Calculated properties

compound & case & functional & remark & isotropic ⁷³Ge hyperfine constant [MHz] & anisotropic ⁷³Ge hyperfine coupling constant b (A∥ = a + 2b) [MHz] \\
\hline
Ge (germanium) & P–vacancy pair (P$_{\mathrm{Ge}}$–Va$_{\mathrm{Ge}}$), at the measured lattice, charge 0, spin 1/2, about Cs symmetry, nucleus: Ge with 3 Ge at 2.47 to 2.56 Å, 3.51 Å from the atom with the most spin, mean of 2 alike & HSE & probably depends on the cell's size; sensitive to the k-mesh; the isotropic part lacks core polarization & -32.4 & -1.70 \\